DFT results

## Ba8AuIn2 (C2/m), (001) surface, 7.6 Å film
PET-MAD-S 1.6 (machine-learned potential) results
surface energy: 0.46 J m-2

## tetragonal MgTi2Nb (P4/mmm), (110)-oriented surface, t_film = 11.7 Å
optB88-vdW results
remark: doubtful: it includes the strain energy of another functional's geometry
surface energy: 1.75 J m-2